DFT results

HSE06 run on Ga4NP2As [Cm], O substituting for P (site 2 of 2), 1 in 8 finished: computed energy gap between occupied and unoccupied states = 0.000 eV
LDA run on SnSiGe2 [Pm] finished: computed energy gap between occupied and unoccupied states = 0.000 eV
Hartree-Fock run on Hf5K4O12 [P-3m1], neutral V_{K} center (site 2 of 2), 42-atom simulation cell finished: computed energy gap between occupied and unoccupied states = 5.060 eV
PBEsol run on Sn4SeTe3 [Cmmm] finished: computed energy gap between occupied and unoccupied states = 0.000 eV
DD-r2SCANH run on Li2ZnGeO4 [Pmn21], neutral Ge vacancy, 32-atom cell finished: computed energy gap between occupied and unoccupied states = 4.803 eV, cell spin magnetic moment = 4 μ_B, maximum spin magnetic moment on a single atom = 0.838 μ_B
HSE06 run on SnPbS2 [P1], I_{S} center (site 2 of 6), substituted fraction x = 1/12 finished: computed energy gap between occupied and unoccupied states = 0.000 eV
HISS run on GaIr4Sc5 [P4/mmm] finished: computed energy gap between occupied and unoccupied states = 0.000 eV
HSE06 run on ordered InAs0.2Sb0.8 [I-4], Te_{Sb} center, substituted fraction x = 1/12 finished: computed energy gap between occupied and unoccupied states = 0.000 eV
HSE06 run on AlIn5P4Sb2 [Pmm2], neutral Al_{Sb} center, 24-atom simulation cell finished: computed energy gap between occupied and unoccupied states = 0.000 eV
rev-vdW-DF2 run on AlIn3As2Sb2 [Fmm2], neutral V_{In} center (site 2 of 2), 32-atom simulation cell finished: computed energy gap between occupied and unoccupied states = 0.000 eV
HSE06@PBE run on SnMg2GeN4 [Pc], neutral V_{Sn} center, 32-atom simulation cell finished: computed energy gap between occupied and unoccupied states = 1.423 eV, cell spin magnetic moment = 4 μ_B, maximum spin magnetic moment on a single atom = 0.285 μ_B
HSE06+D3(BJ) run on ordered InSe0.75S0.25 [Imm2], neutral In_{i} center, 32-atom simulation cell finished: computed energy gap between occupied and unoccupied states = 0.000 eV
LDA run on antifluorite Mg2Ge [Fm-3m], Ga substituting for Mg, 1 in 16 finished: computed energy gap between occupied and unoccupied states = 0.000 eV
GAM run on filled skutterudite Ru4ThP12, neutral V_{Ru} center, 34-atom simulation cell finished: computed energy gap between occupied and unoccupied states = 0.000 eV
HSE06 run on CrAs2 (chromium diarsenide) [Pnn2] finished: computed energy gap between occupied and unoccupied states = 0.117 eV, maximum spin magnetic moment on a single atom = 2.812 μ_B
GFN1-xTB (tight binding) run on ordered Ge2.5Si4.5C [Pm], neutral Si_{Ge} center (next to 2 Ge and 2 Si), 32-atom simulation cell finished: computed energy gap between occupied and unoccupied states = 0.000 eV